## amorphous-phase InGaZnO$_{4}$, O atom (bonded to 2 In and 1 Ga; 2.73 Å from the defect) at interstitial H (charge +1; as a hydroxyl; nearest metals In at 2.4 Å, Zn at 2.5 Å, Zn at 2.6 Å, In at 2.6 Å and Ga at 2.7 Å)
HSE06 on r2SCAN geometries results
remark: such values missed their lab check; a learned potential made the glass
nuclear quadrupole coupling constant C_Q of ¹⁷O: 3.44 MHz